First-principles data

We ran r2SCAN on tetragonal CaGe3Ni5 (P4/mbm) and found that its Ni–Ge nearest-neighbor distance is 2.34 Å, its Ni–Ni nearest-neighbor distance is 2.42 Å and its Ca–Ni nearest-neighbor distance is 3.10 Å. We ran r2SCAN on orthorhombic GaO8Sb2Tl (Cmmm) and found that its Ga–O nearest-neighbor distance is 1.94 Å, its Sb–O nearest-neighbor distance is 1.96 Å and its Tl–O nearest-neighbor distance is 2.17 Å. We ran r2SCAN+U on CoPuO4 (Cmmm) and found that its Pu–O nearest-neighbor distance is 1.91 Å and its Co–O nearest-neighbor distance is 1.95 Å. When orthorhombic Ni6Sc5Zr (Cmmm) is calculated with r2SCAN, the Zr–Ni nearest-neighbor distance is 2.69 Å and the Sc–Ni nearest-neighbor distance is 2.70 Å. We ran r2SCAN+rVV10 on Cs2Pd2NpS4 (C2/m) and found that its Pd–S nearest-neighbor distance is 2.35 Å, its Np–S nearest-neighbor distance is 2.71 Å and its Cs–S nearest-neighbor distance is 3.50 Å. We ran r2SCAN+rVV10 on orthorhombic FeLa4Sb2Se10 (Pbcm) and found that its Fe–Se nearest-neighbor distance is 2.40 Å, its Sb–Se nearest-neighbor distance is 2.61 Å and its La–Se nearest-neighbor distance is 3.03 Å. When Cs2Ti2O5 (C2/m) is calculated with r2SCAN, the Ti–O nearest-neighbor distance is 1.72 Å and the Cs–O nearest-neighbor distance is 3.05 Å. When monoclinic B2Ho2Na2O10Te (P21/c) is calculated with r2SCAN, the B–O nearest-neighbor distance is 1.35 Å, the Te–O nearest-neighbor distance is 1.90 Å, the Ho–O nearest-neighbor distance is 2.18 Å and the Na–O nearest-neighbor distance is 2.32 Å. When tetragonal Ir3Si4Y2Zn (P-4m2) is calculated with r2SCAN, the Ir–Si nearest-neighbor distance is 2.35 Å, the Zn–Si nearest-neighbor distance is 2.48 Å and the Y–Si nearest-neighbor distance is 3.11 Å. When cubic GaNb6Pd (Pm-3) is calculated with r2SCAN, the Nb–Nb nearest-neighbor distance is 2.56 Å, the Nb–Pd nearest-neighbor distance is 2.88 Å and the Nb–Ga nearest-neighbor distance is 2.89 Å. When trigonal Ag5Br6Li (P3m1) is calculated with r2SCAN+rVV10, the Li–Br nearest-neighbor distance is 2.59 Å and the Ag–Br nearest-neighbor distance is 2.61 Å. We ran r2SCAN+rVV10 on B3N3H12 (Pbcm) and found that its N–H nearest-neighbor distance is 1.02 Å and its H–B nearest-neighbor distance is 1.22 Å. When triclinic CuMgO7P2 (P-1) is calculated with r2SCAN+U, the P–O nearest-neighbor distance is 1.50 Å, the Cu–O nearest-neighbor distance is 1.94 Å and the Mg–O nearest-neighbor distance is 2.02 Å. We ran r2SCAN on orthorhombic GaSc3 (Immm) and found that its Sc–Ga nearest-neighbor distance is 2.84 Å. When CaAuZnGe2 (I-4m2) is calculated with r2SCAN, the Ge–Ge nearest-neighbor distance is 2.44 Å, the Au–Ge nearest-neighbor distance is 2.59 Å, the Zn–Ge nearest-neighbor distance is 2.59 Å and the Ca–Ge nearest-neighbor distance is 3.25 Å. When monoclinic Ag2Cu5Pd2 (C2/m) is calculated with r2SCAN, the Pd–Cu nearest-neighbor distance is 2.55 Å, the Cu–Cu nearest-neighbor distance is 2.56 Å and the Cu–Ag nearest-neighbor distance is 2.58 Å. When tetragonal InPt2Sc2 (P4/mbm) is calculated with r2SCAN, the Sc–Pt nearest-neighbor distance is 2.73 Å and the Pt–In nearest-neighbor distance is 2.95 Å. We ran r2SCAN+rVV10 on triclinic C6H12O14P2Zn (P-1) and found that its H–O nearest-neighbor distance is 0.97 Å, its H–C nearest-neighbor distance is 1.08 Å, its C–O nearest-neighbor distance is 1.23 Å, its C–C nearest-neighbor distance is 1.33 Å, its P–O nearest-neighbor distance is 1.48 Å and its Zn–O nearest-neighbor distance is 2.02 Å. We ran r2SCAN on Fe6CoAl (Cmmm) and found that its Fe–Co nearest-neighbor distance is 2.44 Å, its Fe–Fe nearest-neighbor distance is 2.46 Å and its Fe–Al nearest-neighbor distance is 2.52 Å. When tetragonal AcBr2NaO (P4/nmm) is calculated with r2SCAN+rVV10, the Ac–O nearest-neighbor distance is 2.47 Å and the Na–Br nearest-neighbor distance is 2.87 Å. We ran r2SCAN on Sm3MgAlS7 (P63) and found that its Al–S nearest-neighbor distance is 2.23 Å, its Mg–S nearest-neighbor distance is 2.54 Å and its Sm–S nearest-neighbor distance is 2.80 Å. When monoclinic Cl8Cu3Pb2 (C2/m) is calculated with r2SCAN+rVV10, the Cu–Cl nearest-neighbor distance is 2.37 Å and the Pb–Cl nearest-neighbor distance is 2.84 Å. We ran r2SCAN+rVV10 on C13H13N3O2 (P21) and found that its H–N nearest-neighbor distance is 1.01 Å, its C–H nearest-neighbor distance is 1.08 Å, its O–N nearest-neighbor distance is 1.23 Å, its C–N nearest-neighbor distance is 1.32 Å and its C–C nearest-neighbor distance is 1.37 Å. We ran r2SCAN on Hf3ZrAs2P2 (P3m1) and found that its Hf–P nearest-neighbor distance is 2.56 Å, its Zr–P nearest-neighbor distance is 2.59 Å and its Hf–As nearest-neighbor distance is 2.75 Å.